Computed values

formula  space group  functional  result
ilmenite MnCoO3  -  r2SCAN+U  number of 3d electrons per cobalt atom in filled states 7.2; occupied Co 3d band center relative to the valence band maximum -2.77 eV; number of 3d electrons per manganese atom in filled states 4.8; occupied Mn 3d band center relative to the valence band maximum -4.37 eV; number of 2p electrons per oxygen atom in filled states 5.0; occupied O 2p band center relative to the valence band maximum -3.71 eV
Sc3PtNa3O8  R-3m  DFT-r2SCAN  E_above_hull 16 meV per atom; cohesive energy E_c 5.55 eV/atom; ρ_calc 4.76 g/cm3; formation energy per atom including spin-orbit coupling -2.641 eV/atom